Calculated properties

Within transition-state theory on ωB97M-V//r2SCAN+rVV10, bis(ethylcyclopentadienyl)ruthenium adsorbed on a full inhibitor layer of aniline (bound by aniline → C6H6N* + H*; 2.7 per nm²), less one molecule per cell, on adsorbate-free amorphous Al2O3 (10 Pa gas pressure, 1.11 nm² cell) (remark: not checked against measurements; crowded by its periodic images; one patch of a glass that a learned potential made; with estimated vibrations) is found to have a log10 of the equilibrium fractional coverage by the intact molecule, ignoring reactions (250 °C) of -0.6. H2 adsorbed on a-HfO2 (6.7 OH/nm²) after dissociative adsorption of WCl5 into WCl4* and Cl* (10 Pa gas pressure, 1.19 nm² cell) was studied in transition-state theory on HSE06-D3(BJ)//r2SCAN+rVV10 (remark: not checked against measurements; one patch of a glass that a learned potential made), where its log10 of the equilibrium fractional coverage by the intact molecule, ignoring reactions (250 °C) equals -8.1. HfCl4 adsorbed on a full inhibitor layer of butylphosphonic acid (bound by BuPO3H2 → PC4H10O3* + ½ H2; 5.4 per nm²), less one molecule per cell, on Co(0001) (clean surface) (10 Pa gas pressure, 1.47 nm² cell) was studied in transition-state theory on optB88-vdW//r2SCAN+rVV10 (remark: not checked against measurements; with estimated vibrations), where its log10 of the equilibrium fractional coverage by the intact molecule, ignoring reactions (250 °C) equals -6.4. Within transition-state theory on rev-vdW-DF2//r2SCAN+rVV10, HfCl4 adsorbed on a full inhibitor layer of aniline (bound by aniline → aniline*; 1.3 per nm²) on Ir(111) (clean surface) (10 Pa gas pressure, 1.59 nm² cell) (remark: not checked against measurements; with estimated vibrations) is found to have a log10 of the equilibrium fractional coverage by the intact molecule, ignoring reactions (250 °C) of 0.0. (cyclopentadienyl)trimethoxohafnium adsorbed on a full inhibitor layer of aniline (bound by aniline → C6H6N* + ½ H2; 5.4 per nm²) on Cu(111) (clean surface) (10 Pa gas pressure, 1.48 nm² cell) was studied in transition-state theory on optB88-vdW//r2SCAN+rVV10 (remark: not checked against measurements; with estimated vibrations), where its log10 of the equilibrium fractional coverage by the intact molecule, ignoring reactions (250 °C) equals -8.7. Within transition-state theory on optB88-vdW//r2SCAN+rVV10, HfCl4 adsorbed on hydroxylated rutile SnO2(110) surface, terminal OH density 4.7 nm⁻² and bridging OH density 4.7 nm⁻² (10 Pa gas pressure, 1.29 nm² cell) (remark: not checked against measurements; sensitive to the slab's thickness) is found to have a log10 of the equilibrium fractional coverage by the intact molecule, ignoring reactions (250 °C) of 0.0. Within transition-state theory on r2SCAN+rVV10, tricarbonyl(trimethylenemethane)ruthenium adsorbed on a full inhibitor layer of FC6H4NH2 (bound by FC6H4NH2 → C6H5NF* + ½ H2; 2.5 per nm²) on Ru(0001) (clean surface) (10 Pa gas pressure, 1.57 nm² cell) (remark: not checked against measurements; with estimated vibrations) is found to have a log10 of the equilibrium fractional coverage by the intact molecule, ignoring reactions (250 °C) of -7.7. MoO2Cl2 adsorbed on a full inhibitor layer of 3-hexyne (bound by hexyne + H* → C6H11*; 2.8 per nm²) on w-CoO(0001) with a bridging OH density of 5.7 × 10¹⁴ cm⁻² (Co native oxide model) (10 Pa gas pressure, 1.40 nm² cell) was studied in transition-state theory on rev-vdW-DF2//r2SCAN+rVV10 (remark: not checked against measurements; this method nearly closes the oxide's gap; with estimated vibrations), where its log10 of the equilibrium fractional coverage by the intact molecule, ignoring reactions (400 °C) equals -9.7. Within transition-state theory on optB88-vdW//r2SCAN+rVV10, Si2Cl6 adsorbed on a full inhibitor layer of aniline (bound by aniline → C6H6N* + ½ H2; 2.7 per nm²), less one molecule per cell, on W(110) (clean surface) (10 Pa gas pressure, 1.48 nm² cell) (remark: not checked against measurements; with estimated vibrations) is found to have a log10 of the equilibrium fractional coverage by the intact molecule, ignoring reactions (400 °C) of -7.1. (1,3-cyclohexadiene)(p-cymene)ruthenium adsorbed on a full inhibitor layer of bis(dimethylamino)dimethylsilane (bound by SiMe2(NMe2)2 → SiC4H12N* + C2H6N*; 1.1 per nm²) on TiN(100) (clean surface) (10 Pa gas pressure, 1.78 nm² cell) was studied in transition-state theory on optB88-vdW//r2SCAN+rVV10 (remark: not checked against measurements; with estimated vibrations), where its log10 of the equilibrium fractional coverage by the intact molecule, ignoring reactions (250 °C) equals -6.1. RuO4 adsorbed on α-cristobalite SiO2(101) with 4.9 Si-H per nm² (1.63 nm² cell, gas at 10 Pa) was studied in transition-state theory on rev-vdW-DF2//r2SCAN+rVV10 (remark: not checked against measurements; a lower, reacted state exists), where its log10 of the equilibrium fractional coverage by the intact molecule, ignoring reactions (250 °C) equals -9.5. Within transition-state theory on r2SCAN+rVV10, HfCl4 adsorbed on a full inhibitor layer of (dimethylamino)trimethylsilane (bound by SiMe3(NMe2) → SiC5H14N* + ½ H2; 1.9 per nm²) on bare c-TaN(100) (distorted) (10 Pa gas pressure, 1.54 nm² cell) (remark: not checked against measurements; its electronic state is in doubt; the ideal slab's distortion is peculiar to this cell; with estimated vibrations) is found to have a log10 of the equilibrium fractional coverage by the intact molecule, ignoring reactions (250 °C) of 0.0. Within transition-state theory on optB88-vdW//r2SCAN+rVV10, tetrakis(dimethylamido)hafnium adsorbed on a full inhibitor layer of butylphosphonic acid (bound by BuPO3H2 + OH* → PC4H10O3* + H2O; 3.4 per nm²) on amorphous MoO3 surface bearing 4.1 OH groups per square nanometer, a model of the native oxide on Mo metal (10 Pa gas pressure, 1.46 nm² cell) (remark: not checked against measurements; its electronic state is in doubt; one patch of a glass that a learned potential made; with estimated vibrations) is found to have a log10 of the equilibrium fractional coverage by the intact molecule, ignoring reactions (250 °C) of -3.4. Bis(ethylcyclopentadienyl)ruthenium adsorbed on a full inhibitor layer of (dimethylamino)trimethylsilane (bound by SiMe3(NMe2) → SiC3H9* + C2H6N*; 1.1 per nm²) on Mo(110)-(2×1)-O (0.5 ML, threefold hollow sites) (10 Pa gas pressure, 1.82 nm² cell) was studied in transition-state theory on optB88-vdW//r2SCAN+rVV10 (remark: not checked against measurements; with estimated vibrations), where its log10 of the equilibrium fractional coverage by the intact molecule, ignoring reactions (250 °C) equals -4.7. Tricarbonyl(2,3-dimethylbutadiene)ruthenium adsorbed on β-Si3N4(0001) functionalized with Si-H (6.0 nm⁻²) and NH (6.0 nm⁻²) (10 Pa gas pressure, 1.50 nm² cell) was studied in transition-state theory on HSE06-D3(BJ)//r2SCAN+rVV10 (remark: not checked against measurements), where its log10 of the equilibrium fractional coverage by the intact molecule, ignoring reactions (250 °C) equals -8.0. Bis(ethylcyclopentadienyl)ruthenium adsorbed on a full inhibitor layer of butylphosphonic acid (bound by BuPO3H2 + OH* → PC4H10O3* + H2O; 3.8 per nm²) on disordered RuO2 layer on Ru(0001), with 3.8 OH per nm² (a model of ruthenium's native oxide) (1.57 nm² cell, gas at 10 Pa) was studied in transition-state theory on r2SCAN+rVV10 (remark: not checked against measurements; one patch of a glass that a learned potential made; with estimated vibrations), where its log10 of the equilibrium fractional coverage by the intact molecule, ignoring reactions (250 °C) equals -6.3. Si3H8 adsorbed on Si(100)-2×1:Cl, with a single Cl on every dimer atom (10 Pa gas pressure, 1.18 nm² cell) was studied in transition-state theory on HSE06-D3(BJ)//r2SCAN+rVV10 (remark: not checked against measurements), where its log10 of the equilibrium fractional coverage by the intact molecule, ignoring reactions (250 °C) equals -8.8. Within transition-state theory on HSE06-D3(BJ)//r2SCAN+rVV10, H2 adsorbed on amorphous WO3 with 4.1 OH per nm² (a model of tungsten's native oxide), carrying the product of O-H* + MoCp2H2 → O-MoH2(C5H5)* + CpH (10 Pa gas pressure, 1.46 nm² cell) (remark: not checked against measurements; one patch of a glass that a learned potential made) is found to have a log10 of the equilibrium fractional coverage by the intact molecule, ignoring reactions (250 °C) of -7.8. Within transition-state theory on HSE06-D3(BJ)//r2SCAN+rVV10, MoF6 adsorbed on hydroxylated hexagonal La2O3(0001), with 10.0 OH per nm² (1.20 nm² cell, gas at 10 Pa) (remark: not checked against measurements; includes a surface proton's move; the slab has a lower form; the surface has many forms, and lower ones may exist) is found to have a log10 of the equilibrium fractional coverage by the intact molecule, ignoring reactions (250 °C) of 0.0. Within transition-state theory on optB88-vdW//r2SCAN+rVV10, HfCl4 adsorbed on a full inhibitor layer of butanethiol (bound by BuSH + OH* → C4H9S* + H2O; 5.5 per nm²) on hydroxylated wurtzite ZnO(0001) (5.6 bridging OH/nm²) (10 Pa gas pressure, 1.44 nm² cell) (remark: not checked against measurements; the polar slab has an unscreened field; with estimated vibrations) is found to have a log10 of the equilibrium fractional coverage by the intact molecule, ignoring reactions (250 °C) of -9.1. H2 adsorbed on amorphous Ta2O5 (4.7 OH per nm²) after chemisorption of Mo(PhEt)2 as O-Mo(PhEt)(PhEt·H)* at O-H* sites, with no ligand released (10 Pa gas pressure, 1.27 nm² cell) was studied in transition-state theory on HSE06-D3(BJ)//r2SCAN+rVV10 (remark: not checked against measurements; includes a rearrangement of the surface; one patch of a glass that a learned potential made; the precursor's own reaction is doubtful; the slab has a lower form), where its log10 of the equilibrium fractional coverage by the intact molecule, ignoring reactions (250 °C) equals -6.7. Within transition-state theory on r2SCAN+rVV10, bis(acetylacetonato)dicarbonylruthenium adsorbed on bare Pt(111) (1.67 nm² cell, gas at 10 Pa) (remark: the adsorbed molecule has a nearly broken bond) is found to have a log10 of the equilibrium fractional coverage by the intact molecule, ignoring reactions (250 °C) of 0.0. TiCl4 adsorbed on a full inhibitor layer of acetylacetone (enol) (bound by Hacac + OH* → C5H7O2* + H2O; 2.0 per nm²) on amorphous TiO2 with 4.1 OH/nm² (10 Pa gas pressure, 1.46 nm² cell) was studied in transition-state theory on HSE06-D3(BJ)//r2SCAN+rVV10 (remark: not checked against measurements; one patch of a glass that a learned potential made; with estimated vibrations), where its log10 of the equilibrium fractional coverage by the intact molecule, ignoring reactions (250 °C) equals -0.1. MoO2Cl2 adsorbed on a full inhibitor layer of butanethiol (bound by BuSH → C4H9S* + ½ H2; 7.0 per nm²), less one molecule per cell, on bare Rh(111) (0.99 nm² cell, gas at 10 Pa) was studied in transition-state theory on r2SCAN+rVV10 (remark: not checked against measurements; r2SCAN+rVV10's magnetism here may be an artefact; the reference layer relaxed to a lower form; with estimated vibrations), where its log10 of the equilibrium fractional coverage by the intact molecule, ignoring reactions (400 °C) equals -8.2.